Computed values

Ge–Si bond oxidation in GeH(OH)2-SiH3 (SiGe model cluster) by aqueous ClO⁻ (3 further explicit waters, etchant at 1 mol/L, multistep oxidation) was studied in r2SCAN-D4/SMD//B3LYP-D4 (remark: this method missed its lab check), where its Gibbs free energy of the reactant complex relative to the separated reactants at 25 °C equals 11.8 kJ/mol, its G(TS1) − G(separated reactants) for Si–O formation at 25 °C equals 27.8 kJ/mol, its free energy of the intermediate before bond cleavage with respect to the isolated reactants at 25 °C equals 13.3 kJ/mol, its Gibbs energy of the second transition state relative to the separated reactants (Ge-O forms, Ge-Si breaks and O-Cl breaks, 25 °C) equals 13.2 kJ/mol and its Gibbs energy ΔG of the post-reactive complex relative to the reactants at infinite separation (25 °C) equals -420.0 kJ/mol.
Within LC-ωPBE-D3(BJ)/SMD//B3LYP-D4, Ge-N scission by HCl at an oxidized Ge nitride surface (aqueous, cluster model GeF3-NHGe(OH)3) (3 further explicit waters, etchant at 1 mol/L, its parts already together, associative path) (remark: this method missed its lab check) is found to have a Gibbs free energy of the reactant complex relative to the separated reactants at 25 °C of 21.0 kJ/mol, a relative Gibbs energy of intermediate 1 (adduct, 25 °C, separated reactants = 0) of -19.7 kJ/mol, a TS2 free energy referenced to the free reactants (H-transfer step, T = 25 °C) of -11.4 kJ/mol, a G(INT2, adduct) − G(separated reactants) at 25 °C of -21.7 kJ/mol, a Gibbs energy of the third activated complex (Ge-O bond forming) minus the summed Gibbs energies of the individual reactants at 25 °C of -13.5 kJ/mol and a free energy of adduct intermediate IM3 with respect to the isolated reactants at 25 °C of -65.7 kJ/mol.